Simulation summary

r2SCAN+rVV10 gives a neutral C vacancy (VC) in Mn4AlSnC2 (space group P-6m2, #187) (32-atom cell, μi = μi(pure element)) (remark: not the ground state) a formation energy E_f of 0.58 eV. optB88-vdW predicts that a neutral Te-on-W antisite (next to 6 S) in W3MoS6Te2 (space group P-6m2) (36-atom cell, from the pure elements) (remark: doubtful: it includes the strain energy of another functional's geometry) has a formation energy E_f of 5.91 eV. optPBE-vdW predicts that a neutral Al vacancy (VAl) (5-fold site) in Sr2ZnGa4Al3 (space group P-4m2, #115) (30-atom cell, μi = μi(pure element)) (remark: doubtful: it includes the strain energy of another functional's geometry) has a formation energy E_f of 0.67 eV. PBEsol+D3(BJ) predicts that a neutral Se vacancy (VSe) (site 5 of 6) in Cd7ZnS2Se6 (space group Pm, #6) (32-atom cell, μi = μi(pure element)) (remark: doubtful: it includes the strain energy of another functional's geometry) has a formation energy E_f of 3.18 eV. optB88-vdW predicts that a neutral Te vacancy in SrAg2Te2 (space group I4/mmm) (25-atom cell, from the pure elements) (remark: doubtful: it includes the strain energy of another functional's geometry) has a formation energy E_f of 1.57 eV. LAK gives a neutral Ga vacancy (VGa) (site 2 of 6) in InGa6AlP8 (space group P1, #1) (32-atom cell, μi = μi(pure element)) (remark: doubtful: it includes the strain energy of another functional's geometry) a formation energy E_f of 3.20 eV. HSE06 hybrid DFT predicts that a neutral Cu-on-Pd antisite in PdCuAl2 (space group P4/mmm) (32-atom cell, from the pure elements) (remark: doubtful: it includes the strain energy of another functional's geometry) has a formation energy E_f of 1.79 eV. MACE-MPA-0 (machine-learned potential) predicts that a neutral C vacancy (next to 4 Hf and 2 Ta) in Hf2Ta2C3N (space group Pmmm) (32-atom cell, from the pure elements) has a formation energy E_f of 1.49 eV. HSE06 hybrid DFT gives a neutral Y vacancy (VY) (site 2 of 2) in Y6Sb5Se (space group C2/m, #12) (36-atom cell, μi = μi(pure element)) (remark: doubtful: it includes the strain energy of another functional's geometry) a formation energy E_f of 3.80 eV. DFT (PBEsol) predicts that a neutral B-on-Ge antisite defect (BGe) in Mn5B2Ge (space group Fmmm, #69) (32-atom cell, μi = μi(pure element)) has a formation energy E_f of -0.24 eV. DFT (PBEsol) gives a neutral Ge vacancy (VGe) in Li2ZnGeO4 (space group Pmn21, #31) (32-atom cell, μi = μi(pure element)) a formation energy E_f of 11.95 eV. r2SCAN+rVV10 gives a neutral Si-on-Ge antisite (14-fold site) in Ta2WGe3Si3 (space group C2) (27-atom cell, from the pure elements) a formation energy E_f of -0.50 eV. r2SCAN+SOC gives a neutral Sn vacancy (VSn) in La9ScSn2 (space group P4/mmm, #123) (24-atom cell, μi = μi(pure element)) (remark: doubtful: it includes the strain energy of another functional's geometry) a formation energy E_f of 3.80 eV. vdW-DF2 predicts that a neutral Ag-on-Au antisite defect (AgAu) in NiAuAgIn2 (space group P3m1, #156) (30-atom cell, μi = μi(pure element)) (remark: doubtful: it includes the strain energy of another functional's geometry) has a formation energy E_f of 0.22 eV. BEEF-vdW gives a neutral Ni vacancy (VNi) (14-fold site) in YCo4Ni8 (space group C2/m, #12) (26-atom cell, μi = μi(pure element)) (remark: doubtful: it includes the strain energy of another functional's geometry) a formation energy E_f of 1.49 eV. r2SCAN meta-GGA gives a neutral Cl-on-Mn antisite defect (ClMn) in Tl2MnCl2Br4 (space group I4/mmm, #139) (36-atom cell, μi = μi(pure element)) (remark: doubtful: the cell's symmetry or starting geometry may have kept it from a lower structure) a formation energy E_f of 7.23 eV. MACE-MPA-0 (machine-learned potential) predicts that a neutral O vacancy (VO) in Sr2TiGaO6 (space group Fm-3m, #225) (30-atom cell, μi = μi(pure element)) has a formation energy E_f of -0.28 eV. HSE06 hybrid DFT predicts that neutral Te on the Au site in K$_5$AuO$_2$Te (space group P4/mmm) (pure-element reservoirs, 36-atom supercell) (remark: doubtful: it includes the strain energy of another functional's geometry) has a formation energy E_f of 0.35 eV. PET-OMat-S (machine-learned potential) predicts that a neutral Ni vacancy (VNi) (site 2 of 8) in gamma-Ni31Si12 (43-atom supercell, Si-rich conditions) has a formation energy E_f of 0.66 eV. PET-OMAD-S (machine-learned potential) predicts that a neutral In vacancy in LaPd3In2 (space group P63/mmc) (36-atom cell, from the pure elements) has a formation energy E_f of 1.92 eV. DFT (PBEsol) predicts that a neutral Ir vacancy (VIr) (site 2 of 3) in Ir3Rh (space group C2/m, #12) (32-atom supercell, Ir-rich conditions) has a formation energy E_f of 1.96 eV. HSE06+D3(BJ) gives a neutral Ir vacancy (VIr) in CuIrCl6 (space group C2/m, #12) (32-atom cell, μi = μi(pure element)) (remark: doubtful: it includes the strain energy of another functional's geometry) a formation energy E_f of 6.25 eV. DFT-LDA gives a neutral Pb-on-S antisite defect (PbS) (site 1 of 5) in Pb8S5Se3 (space group Pm, #6) (32-atom cell, μi = μi(pure element)) (remark: doubtful: it includes the strain energy of another functional's geometry) a formation energy E_f of 3.03 eV. r2SCAN meta-GGA predicts that a neutral Co-on-Gd antisite in GdCo2Si2 (space group I4/mmm) (40-atom cell, from the pure elements) has a formation energy E_f of 4.19 eV. WC predicts that a neutral Au vacancy (VAu) (next to 5 In and 3 Sn) in Au4In4Sn3Sb (space group P1, #1) (36-atom cell, μi = μi(pure element)) (remark: doubtful: it includes the strain energy of another functional's geometry) has a formation energy E_f of 0.77 eV. PET-OMat-S (machine-learned potential) gives a neutral Mg-on-Ti antisite defect (MgTi) in MgTi3C (space group Pm-3m, #221) (40-atom cell, μi = μi(pure element)) a formation energy E_f of 1.36 eV. r2SCAN meta-GGA predicts that a neutral Ge vacancy (VGe) (site 2 of 3) in SnGe3SeTe3 (space group R3m, #160) (32-atom cell, μi = μi(pure element)) has a formation energy E_f of -0.18 eV. PET-OMat-S (machine-learned potential) gives a neutral I-on-Na antisite defect (INa) in NaIn2GaI4 (space group P2/m, #10) (32-atom cell, μi = μi(pure element)) a formation energy E_f of 2.86 eV. r2SCAN meta-GGA gives a neutral Pd vacancy (site 5 of 7) in Fe3Pd13 (space group Amm2) (32-atom cell, Pd-rich) a formation energy E_f of 1.49 eV. optPBE-vdW predicts that a neutral Sn interstitial in Rh2ZnSn4 (space group R-3m) (28-atom cell, from the pure elements) (remark: doubtful: it includes the strain energy of another functional's geometry) has a formation energy E_f of 1.56 eV. r2SCAN meta-GGA gives a neutral Ba-on-La antisite defect (BaLa) in BaLa2Se3 (space group P-3m1, #164) (24-atom cell, μi = μi(pure element)) a formation energy E_f of 0.06 eV. r2SCAN+D3(BJ)-ATM gives a neutral Te vacancy (VTe) (next to 6 Sr) in Sr4CaTe5 (space group I4/mmm, #139) (30-atom cell, μi = μi(pure element)) (remark: doubtful: it includes the strain energy of another functional's geometry) a formation energy E_f of 4.79 eV.